Simulation summary

We ran r2SCAN meta-GGA on the strontium zinc phosphide SrZn2P2 (Pnma, orthorhombic) and found that its formation energy from the elements is -0.82 eV/atom.

When RhAsS (P2_13, cubic) is calculated with r²SCAN+rVV10, the formation energy from the elements is -0.76 eV/atom.